Calculated properties

crystal; space group; case; functional; remark; result
ordered In₀.₂₅Ga₀.₇₅Se₀.₈₇₅S₀.₁₂₅; Cm; -; PET-OMat-S+D3(BJ) (machine-learned potential); -; bulk modulus B0 29 GPa
Hf3Se; Cmcm; (010) surface, 10.2 Å film; GGA-PBEsol; -; density of states within about 0.2 eV of the Fermi energy 1.117 states/eV per atom
Pd₃Pt₃AlIn; C2/m; -; optB86b-vdW; -; atomic volume 15.5 Å³/atom
SrMg2Rh; R3m; Ca substituting for Mg (site 1 of 2), 1 in 16; optPBE-vdW; -; energy of substitution 0.20 eV
Pb₃SSeTe; P2₁/m; -; r2SCAN+rVV10; -; direction-averaged hole mass mh (harmonic mean) 0.347 m0
Y₂Cu₂O₂SeS; Imma; -; r2SCAN+rVV10; -; CBM effective mass 0.31 m0
stannite silver zinc tin sulfide; -; Au_Ag, 1-in-8 replacement; HSE; -; "calculated largest spacing between adjacent energy levels near the Fermi level 1.542 eV; calculated energy gap between occupied and unoccupied states 1.542 eV"
HfZr₂Rh₂NiAl₃; Cm; Hf_Rh⁰, 27-atom supercell, referenced to the pure elements; optB88-vdW; doubtful: it includes the strain energy of another functional's geometry; energy of formation 3.44 eV